compound, symmetry, method, Bader partial charge averaged over Bi sites [e], Bader partial charge averaged over Ta sites [e], Bader partial charge averaged over O sites [e], Bader partial charge averaged over F sites [e]
Bi₂TaO₅F, Pca2₁, r2SCAN meta-GGA, 2.02, 3.03, -1.25, -0.82